compound; space group; case; method; remark; result
AlGaInP4Y; Pm, no. 6; -; optPBE-vdW; -; enthalpy of formation -0.57 eV per atom
BaCaPtSr2; P4/mmm, no. 123; -; PBEsol; doubtful; "intraband plasma frequency ωp (E ∥ ab) 2.526 eV; c-axis Drude plasma frequency 2.928 eV; resistivity–mean free path product in the basal plane 33.22 10⁻¹⁶ Ω m²; product of resistivity and electron mean free path along the c direction 24.87 10⁻¹⁶ Ω m²"
Sn2GePb5; Cmm2; +3% biaxial strain in the (001) plane, other dimensions held; HSE03; -; calculated Eg 0.00 eV
Xe; P63/mmc; at 1.5 GPa; LDA; without LO-TO splitting; highest-frequency Γ mode without LO–TO splitting 78 1/cm
La2Ru2GeSi; P4mm; at 8 GPa; r2SCAN+SOC; -; volume 20.0 Å³ per atom
Ag2BiBr2I4Tl; P1, no. 1; -; HSE06; -; calculated Eg 2.91 eV
AgAuSr2; P4/mmm, no. 123; -; r2SCAN; -; "calculated density 6.986 g/cm³; average nearest-neighbor distance 3.314 Å; cell parameter a 3.849 Å; cell length c 7.702 Å; mean bond length between the Au site and its 8 nearest neighbours 3.294 Å"
ordered Mg0.25Zn0.75S0.75Se0.25; P3m1, no. 156; -; WC; -; calculated minimum direct energy gap 1.535 eV
CdIn2PbCl6; R3; -; PET-MAD-S 1.6 (machine-learned potential); -; "polycrystalline shear modulus in the Voigt-Reuss-Hill approximation 4.31 GPa; aggregate Young's modulus Y (VRH) 12.13 GPa; elastic stiffness constant C11 32.88 GPa; elastic stiffness constant C12 26.90 GPa; elastic stiffness constant C13 16.23 GPa; elastic stiffness constant C33 21.56 GPa"
ordered In0.75Ga0.25As; P-4m2, no. 115; (110) biaxial strain, ε = -0.75%; BEEF-vdW; -; min. optical phonon freq. at Γ (imag. as negative) 42.53 1/cm
BeCd3Se2Te2; Fmm2, no. 42; -; PBEsol; -; "direction-averaged hole mass mh (harmonic mean) 0.221 m0; polycrystalline shear modulus in the Voigt-Reuss-Hill approximation 19.33 GPa; aggregate Young's modulus Y (VRH) 51.46 GPa; highest zone-center phonon frequency of the computed cell 439.2 1/cm; Be2SeTe–Cd2SeTe mixing energy (P-4m2 endmembers as reference) 14.88 meV atom⁻¹; VRH Poisson's ratio 0.331"
BaNiGe; P4/nmm; on the lattice of CaNiGe; PBEsol; doubtful; c-axis Drude plasma frequency 2.636 eV
BrClI4Rb2Zr; I4mm, no. 107; -; LDA; -; volume 35.3 Å³ per atom
In2Mg; R32, no. 155; -; LDA; -; enthalpy of formation -0.05 eV per atom
Ti3MoN2; Imm2; -; r2SCAN; -; volume 12.4 Å³ per atom
MgZn8; I4/mmm, no. 139; -; PBEsol; -; electronic DOS in a window of about ±0.2 eV centered on the Fermi energy 0.298 states/eV per atom
AlCsTe2; C2, no. 5; -; PBEsol; without LO-TO splitting; highest-frequency Γ mode without LO–TO splitting 364 1/cm
InGa2AlAs4; Amm2; -2% uniaxial strain along [100]; r2SCAN-L; -; "elastic strain energy 2.932 meV atom⁻¹; applied uniaxial stress (σ > 0 for tension) -2.144 GPa"
MgPb2SnSe4; C2/m; at 3 GPa; r2SCAN; -; volume 25.4 Å³ per atom
AgInS2; P3m1, no. 156; at the lattice parameters of AgInSe2; r2SCAN; doubtful: a control may not isolate what it is meant to, or may not be quite as described; mean bond length between the S site and its 4 nearest neighbours 2.656 Å
BeF4H4Mg3; C2, no. 5; -; r2SCAN; -; "direction-averaged optical dielectric constant 1.779; n_avg (long-wavelength limit, mean over directions) 1.334"
COTi4; P2/m, no. 10; -; MS0; -; enthalpy of formation -1.31 eV per atom
Li2CdIn; F-43m; on the lattice of Li2IrIn; HSE06; -; calculated Eg 0.00 eV
AuCe2Si2Zn; P-6m2, no. 187; -; AM05+U+SOC; -; "electronic DOS in a window of about ±0.2 eV centered on the Fermi energy 2.944 states/eV per atom; maximum local spin moment 0.370 Bohr magnetons; largest orbital moment magnitude on any atom 0.315 Bohr magnetons"